ZrPtNi<sub>2</sub>Pd<sub>2</sub> (#44) by r²SCAN (remark: doubtful: the cell and its end members may not have kept one structure) => mixing enthalpy with respect to F-43m ZrPtNi<sub>4</sub> and F-43m ZrPtPd<sub>4</sub> 16.58 meV/atom
V<sub>5</sub>Se<sub>4</sub> (#87), gold on the vanadium site (Au<sub>V</sub>) (12-fold site), 1 out of 15 by HSE => substitutional energy 3.19 eV
TlSe-type In<sub>0.5</sub>Ga<sub>0.5</sub>Te (100), film 16.5 angstroms in thickness by TM (remark: doubtful: it includes the strain energy of another functional's geometry) => surface energy γ 0.27 J m-2
Y<sub>2</sub>NbIr<sub>3</sub> (#194) by TM => density of states N(E) averaged over approximately E<sub>F</sub> ± 0.4 eV 0.676 states/eV per atom